DFT results

Crystal	Symmetry	System	Theory	Result
Hg6SeS2Te3	P31m	-	r2SCAN+SOC	formation energy -0.21 eV per atom
Co7Cu	#12	uniaxial strain ∥ [001]: -1%	vdW-DF-C09	electronic DOS in a window of about ±0.2 eV centered on the Fermi energy 1.119 states/eV per atom; spin polarization around the Fermi energy -71.24 %; maximum spin magnetic moment on a single atom 1.593 μB
InTe	-	two-dimensional (2D) nanosheet, biaxially strained in plane by -1%	PBE0@PBE	electron affinity χ 3.37 eV
NiNb2S5	#63	(010) biaxial strain, ε = -2.25%	PBE+D3(BJ)	electronic DOS in a window of about ±0.4 eV centered on the Fermi energy 0.297 states/eV per atom; energy relative to the unstrained structure 9.764 meV atom⁻¹; average in-plane stress (σxx + σyy)/2 (tensile > 0) -3.661 GPa